Ga2Se2Te (space group #109), +1.5% isotropic strain within the (001) plane
functional: r²SCAN+D3(BJ)
remark: doubtful
electron effective mass: 0.44 m_e

BaYLiSSe2 (space group #63)
functional: AM05
electron effective mass: 0.44 m_e

C18H16N2O4 (space group #2), at 3 gigapascals
functional: PBEsol+D3(BJ)
remark: doubtful
electron effective mass: 2.61 m_e

aluminum zinc tin nitride Al2ZnSnN4 (space group #6)
functional: DFT (PBEsol)
electron effective mass: 0.17 m_e